Simulation summary

## zinc blende ZnTe, point defect Fe_{Zn}, total magnetic moment 4 μB for q = 0 and 3 μB for q = -1
HSE06 hybrid DFT results
remark: such values missed their lab check
free-to-bound emission linewidth at 0 K (electron capture in charge state 0): 0.12 eV
spectral width of the emission at T = 0 K (h⁺ capture, initial q = -1): 0.12 eV

## (2×1)-reconstructed Si(100) surface with each dimer atom capped by a single H, band of the Si-H stretch of SiH bonded to three Si (the lower in wavenumber of 2 such; 3 modes per cell) at the reacting site after the step Si-H* + Hf(MeCp)2Me(OMe) → Si-Hf(MeCp)2(OMe)* + CH4, in-plane cell area of 1.2 nm²
DFT (PBEsol) results
remark: not checked against measurements; the product may have lower forms
out-of-plane IR intensity per cell: 31 km/mol

## Hf(MeCp)2Me(OMe) adsorbed on bare W(110), non-dissociative adsorption, θ = 0.67 nm⁻²
r²SCAN+rVV10 results
remark: partly dissociated, with a bond stretched by over 18%
largest change in Hf-C bond length on adsorption: 2.208 Å
largest change in Hf-O bond length on adsorption: 0.114 Å
largest Δd(C-C) on adsorption: 0.101 Å

## Ru(0001) with no preadsorbed species, band of the in-plane vibration of H bonded to three Ru (the lower in wavenumber of 2 such; one mode per cell) at the reacting site before the step Me* + H* → CH4 (earlier: CH4 dissociates at a bond to H), in-plane cell area of 1.0 nm²
DFT (PBEsol) results
remark: not checked against measurements
out-of-plane IR intensity per cell: 0.3 km/mol

## monoclinic gallium oxide, point defect Ba_{Ga}, Ga_tet site, -1 charge state
PBEsol (partly with r²SCAN force constants) + T-matrix results
remark: not checked against measurements; the defect's scattering is probably a little low; a charged defect's resonance can depend on the cell's size
lowest-lying phonon scattering resonance frequency, phase-shift derived, sharp or broad: 1.7 THz

## amorphous InGaZnO4 (cooled at 270 K/ps), H atom (neighbours Ga at 1.62 Å (which has 3 O), Zn at 2.09 Å (3 O), In at 2.30 Å (5 O); nearest O at 2.63 and 2.71 Å) at an O vacancy holding one H (charge 0; as H on metal; the missing O was bonded to 2 In, 1 Ga and 1 Zn; nearest metals Ga at 1.8 Å, Zn at 2.0 Å, In at 2.3 Å, In at 3.6 Å and In at 3.7 Å)
HSE06 on r²SCAN geometries results
remark: a learned potential made the glass; this form is never the stable one in HSE06
site-projected s spin magnetisation (PAW sphere): 0.001 electrons

## gas-phase dissociative electron attachment e⁻ + YH(NMe2)2 → Y(NMe2)2 + H⁻
B2GP-PLYP-D3(BJ)//ωB97X-D3(BJ) results
remark: not checked against measurements
minimum energy thermochemically required for the reaction at 0 K: 2.45 eV

## non-crystalline ZrSiO4, reaction Si-O + NH3 → Si-NH2 + H-O of one molecule with one Si-O bond, one site selected for a low-lying product, d(Si–O) = 1.68 Å, attacked Si with 4 O neighbors, leaving O with 1 Si and 2 Zr, ∠ at O = 101° and 129° from this bond
PBE0-D3(BJ) on r²SCAN+rVV10 geometries results
remark: barely checked against measurements; a learned potential made the glass; other bonds change too; probably about 0.2 eV too low, to judge by coupled cluster on molecules; the search is unsure in glasses with a metal; includes the molecule's move from another atom, where it may react more easily
ETS − E(lowest state of the molecule beside the bond): 2.71 eV

## Si(OEt)4 adsorbed on a free monolayer of MoS2, with one top S in 16 missing, coverage 0.72 per nm², intact
r²SCAN+rVV10 results
deformation energy of the substrate: 0.00 eV
distortion energy of the adsorbate, E_dist,ads: 0.01 eV
interaction energy of adsorbate and substrate frozen in their adsorbed geometries: -0.77 eV
E_ads,nl (nonlocal dispersion part of the adsorption energy): -0.59 eV

## beta-silicon nitride in P63/m, hexagonal, C_{Si}–Ti_{Si} center, N↑ − N↓ equivalent to 1 μB at q = +1 and 0 μB at q = 0, higher-lying local minimum at q = +1
HSE06 hybrid DFT results
remark: from an extrapolated curve; such barriers missed their lab check, and real ones can be far lower
classical activation energy for hole capture at charge 0, from the CC diagram: 0.13 eV
non-radiative hole-capture barrier by Marcus theory, starting from charge state 0: 0.14 eV

## product complex of the gas-phase abstraction Cu(acac)2 + O → Cu(CH3C(O)CHC(CH2)O)(acac) + OH, quartet; acac: acetylacetonate
ωB97M-V//ωB97X-D3(BJ) results
remark: not checked against measurements
relative enthalpy ΔH at 298 K (isolated reactants taken as zero): -68.6 kJ/mol

## orthorhombic iridium monosilicide (IrSi) in Pnma, orthorhombic, free-standing 1.88 nm thick (001) film, 24-atomic-layer slab, both surfaces Si-terminated, unrelaxed spacing of 0.89 Å to the subsurface Ir layer, T = 300 K, transport along [010]
PBEsol + non-self-consistent spin-orbit coupling on rescaled r²SCAN geometries results
remark: not checked against measurements
ballistic-limit G/W: 15.1 G₀/nm
conductance per unit cross-section in the ballistic limit: 0.624 ×10¹⁵ S/m²
bulk-normalized ballistic conductance per area: 0.918
conductivity relative to bulk at the same constant relaxation time: 0.750